DFT results

crystal & space group & method & volume [Å³/atom] \\
\hline
Al$_{2}$B$_{3}$O$_{10}$V$_{2}$ & P321 & PBE & 11.2 \\